Q: What does GGA-PBE give for the (100) surface of B$_2$Te$_5$ (#87) (16.0 Å film)?
A: The mean nearest-neighbour distance is 2.365 Å, the z$_{max}$ − z$_{min}$ of the slab's atomic positions is 14.45 Å and the shortest interatomic distance is 2.250 Å.

Q: What does GGA-PBE give for the (010) surface of Sb$_4$SeTe$_5$ (#12) (8.5 Å film)?
A: The mean nearest-neighbour distance is 2.777 Å, the z$_{max}$ − z$_{min}$ of the slab's atomic positions is 8.982 Å and the shortest interatomic distance is 2.689 Å.

Q: What does GGA-PBEsol give for the (001) surface of beta-PtI$_2$ (6.8 Å film)?
A: The mean nearest-neighbour distance is 2.607 Å, the z$_{max}$ − z$_{min}$ of the slab's atomic positions is 7.095 Å and the shortest interatomic distance is 2.579 Å.

Q: What does DFT-LDA give for the (010) surface of K$_4$Cs (#12) (7.4 Å film)?
A: The mean nearest-neighbour distance is 4.350 Å, the z$_{max}$ − z$_{min}$ of the slab's atomic positions is 5.259 Å and the shortest interatomic distance is 4.251 Å.

Q: What does r²SCAN give for the (110) surface of InN (F-43m) (16.1 Å film)?
A: The mean nearest-neighbour distance is 2.139 Å, the z$_{max}$ − z$_{min}$ of the slab's atomic positions is 14.24 Å and the shortest interatomic distance is 2.063 Å.

Q: What does GGA-PBEsol give for the (100) surface of Ti$_2$CN (#59) (4.5 Å film)?
A: The mean nearest-neighbour distance is 2.062 Å, the z$_{max}$ − z$_{min}$ of the slab's atomic positions is 3.083 Å and the shortest interatomic distance is 2.017 Å.

Q: What does GGA-PBE give for the (11$\bar{2}$0) surface of In$_2$PSb (#156) (6.7 Å film)?
A: The mean nearest-neighbour distance is 2.635 Å, the z$_{max}$ − z$_{min}$ of the slab's atomic positions is 5.251 Å and the shortest interatomic distance is 2.533 Å.

Q: What does r²SCAN give for the (100) surface of Mo$_3$W (#12) (4.4 Å film)?
A: The mean nearest-neighbour distance is 2.571 Å, the z$_{max}$ − z$_{min}$ of the slab's atomic positions is 2.088 Å and the shortest interatomic distance is 2.571 Å.

Task: estimate the GGA-PBE result for the (11$\bar{2}$0) surface of Sn$_2$CuNi$_3$ (#187) (8.6 Å film).
Answer: mean nearest-neighbour distance 2.531 Å, z$_{max}$ − z$_{min}$ of the slab's atomic positions 8.492 Å and shortest interatomic distance 2.478 Å

Task: estimate the PBE+D3(BJ) result for a sheet of Hg2PI (R3m) (1 layer).
Answer: mean nearest-neighbour distance 2.621 Å, geometric thickness (center to center of the outermost atoms) 4.220 Å and cell length a 4.382 Å

Q: What does GGA-PBE give for the (10$\bar{1}$0) surface of Al$_2$NbCs$_3$C$_3$ (#189) (21.4 Å film) (remark: doubtful: the cells may differ in a second way, such as a distortion that only some of them made, so their differences needn't come from the stated change)?
A: The mean nearest-neighbour distance is 2.513 Å, the z$_{max}$ − z$_{min}$ of the slab's atomic positions is 29.19 Å and the shortest interatomic distance is 1.850 Å.

Q: What does GGA-PBE give for the (100) surface of D022 Ga$_3$Nb (5.7 Å film)?
A: The mean nearest-neighbour distance is 2.713 Å, the z$_{max}$ − z$_{min}$ of the slab's atomic positions is 3.951 Å and the shortest interatomic distance is 2.619 Å.